Calculated properties

With PBEsol, we obtain for Cu3W2Zn (#123) (with the lattice vectors of W2Ir3Zn) a (ρλ)_c of 22.92 10⁻¹⁶ Ω m².
With PBEsol, we obtain for AlB2-type zirconium boride (#191) a (ρλ)_c of 24.87 10⁻¹⁶ Ω m².
With r²SCAN, we obtain for MoVB4 (P6/mmm) a (ρλ)_c of 5.884 10⁻¹⁶ Ω m².
With r²SCAN, we obtain for NiPtY2 (#123) a (ρλ)_c of 9.353 10⁻¹⁶ Ω m².
With PBEsol, we obtain for MoPdZr4 (#123) a (ρλ)_c of 12.86 10⁻¹⁶ Ω m².
Calculations on Ru5Al (P-62m) with r²SCAN yield a (ρλ)_c of 8.522 10⁻¹⁶ Ω m².
With r²SCAN, we obtain for La4GeP (P4/mmm) a (ρλ)_c of 21.35 10⁻¹⁶ Ω m².
With r²SCAN, we obtain for Mg2Y3Ag (P4/mmm) (on the lattice of Mg2Sc3Ag) a (ρλ)_c of 25.34 10⁻¹⁶ Ω m².
With PBEsol, we obtain for NbScSn (#129) a (ρλ)_c of 13.34 10⁻¹⁶ Ω m².
Calculations on Sc2Si (P4/nmm) with PBEsol yield a (ρλ)_c of 25.03 10⁻¹⁶ Ω m².
With PBEsol, we obtain for Sc2Au3Zn (P-3m1) a (ρλ)_c of 9.740 10⁻¹⁶ Ω m².
Calculations on SrAu2CuSn (I-4m2) with PBEsol yield a (ρλ)_c of 18.33 10⁻¹⁶ Ω m².